Computed values

CdZn2Se2Te (space group P3m1) / r²SCAN+rVV10 / orientationally averaged effective hole mass (harmonic average): 0.247 m_e
Nb5SiAs2 (space group I4/mcm, #140) / r²SCAN+SOC / near-Fermi-level density of states (DOS, window half-width ≈ 0.4 eV): 0.512 states/eV per atom
Ga7BAs4Sb4 (space group P1, #1) / DFT (LDA) / computed ε(lowest unoccupied) − ε(highest occupied): 0.068 eV
CaTi2IrO8 (space group Cmmm, #65), neutral iridium on the titanium site, 24-atom host supercell / OFR2 / near-Fermi-level density of states (DOS, window half-width ≈ 0.4 eV): 0.413 states/eV per atom
Zr3Ti2Ir3 (space group P63/mcm, #193) / r²SCAN-L (remark: doubtful: it includes the strain energy of another functional's geometry) / formation energy per atom: -0.8 eV per atom
Cs2SnCl2I2 (space group I4/mmm, #139), (100) face, film thickness 8.3 Å / DFT-HSE06 / ionisation energy: 5.3 eV
HfNiP (space group Pnma, #62), (010) face, film thickness 7.3 Å / DFT-PBEsol / surface energy γ: 2.4 J/m2
SrIrZnO5 (space group C2/c, #15), substitutional gallium on the zinc site, sublattice concentration 1/4 / DFT-HSE06 (remark: doubtful: the cell isn't fully relaxed) / near-Fermi-level density of states (DOS, window half-width ≈ 0.4 eV): 0.026 states/eV per atom / spin polarisation in the vicinity of the Fermi level: 2.35 % / net spin magnetic moment per cell: 9 Bohr magnetons / largest atomic spin magnetic moment: 1.334 Bohr magnetons
ordered MoP1.5As0.5 (space group Cm, #8), (010) face, film thickness 7.9 Å / DFT (LDA) / electron work function: 4.6 eV
antiferroelectric NaCN, (001) face, film thickness 4.9 Å / DFT-HSE06 / computed lowest direct bandgap: 6.752 eV
MnAu5In (space group P4/mmm), neutral Mn vacancy, 28-atom cell / DFT-r2SCAN / average outward breathing displacement of the defect's nearest neighbours: -0.026 Å / maximum host-atom displacement: 0.074 Å
Ag2SeO4 (space group Fddd, #70), (001) face, film thickness 12.5 Å / HISS / electron affinity: 4.6 eV
LiSrP (space group P63/mmc, #194), neutral strontium monovacancy, 24-atom host supercell / DFT (LDA) / computed largest Eg near the Fermi energy: 1.117 eV / computed ε(lowest unoccupied) − ε(highest occupied): 0.000 eV
Co3PdNi (space group R3m), (11-20) surface, 7.6 Å film / DFT-PBEsol / surface energy γ: 2.3 J/m2
Ca2CdSbBi (space group Cmc21, #36), (100) face, film thickness 9.3 Å / DFT-PBEsol / electron affinity: 3.6 eV
Mn2NiO8, Ru substituting for Mn in a sheet, 1 in 6 / DFT-r2SCAN / unit-cell parameter a: 4.952 Å / thickness excluding van der Waals radii: 6.743 Å / average distance from the dopant site to its 4 nearest neighbors: 1.720 Å / areal strain based on area per atom: 0.467 %
Heusler MnFe2Al, substitutional cobalt on the manganese site, sublattice concentration 1/8 / DFT-r2SCAN (remark: not the ground state) / near-Fermi-level density of states (DOS, window half-width ≈ 0.4 eV): 0.927 states/eV per atom / spin polarisation in the vicinity of the Fermi level: -49.41 % / net spin magnetic moment per cell: 61.35 Bohr magnetons / largest atomic spin magnetic moment: 2.814 Bohr magnetons
BaCaBi (space group P4/nmm, #129) / DFT (LDA) / V/N: 36 Å³/atom
Pd2NiSi4 (space group C2/m) / DFT-r2SCAN / computed energy gap: 0.0 eV
TaFe4In (space group F-43m), neutral In-on-Fe antisite, 24-atom cell / HISS / near-Fermi-level density of states (DOS, window half-width ≈ 0.4 eV): 0.244 states/eV per atom / spin polarisation in the vicinity of the Fermi level: -52.84 % / net spin magnetic moment per cell: 35.13 Bohr magnetons / largest atomic spin magnetic moment: 3.009 Bohr magnetons
CsAuCdSe2 (space group C2/m, #12), neutral cadmium monovacancy, 30-atom host supercell / DFT-PBEsol (remark: doubtful: the moment doesn't fit the electron count, so bands are partly filled on this k-mesh) / net spin magnetic moment per cell: 1.167 Bohr magnetons / largest atomic spin magnetic moment: 0.183 Bohr magnetons
ScPt5As (space group P4/mmm, #123) / DFT-PBEsol / V/N: 16 Å³/atom
Ca4Ag3Ge (space group R-3m, #166), neutral silver on the germanium site, 32-atom host supercell / DFT-PBEsol / near-Fermi-level density of states (DOS, window half-width ≈ 0.4 eV): 0.486 states/eV per atom
Ru4RhAl5 (space group P4/mmm, #123), (110) face, film thickness 8.4 Å / DFT-r2SCAN / near-Fermi-level density of states (DOS, window half-width ≈ 0.2 eV): 0.723 states/eV per atom